Hf3WO8 (P1, No. 1) by revTPSS (remark: doubtful: it includes the strain energy of another functional's geometry) → energy of mixing from HfO2 and WO2 in the P21/c structure 79.27 meV/atom
HfWO4 (Pc, No. 7) by GGA-PBEsol (remark: doubtful: it includes the strain energy of another functional's geometry) → energy of mixing from HfO2 and WO2 in the P21/c structure 67.02 meV/atom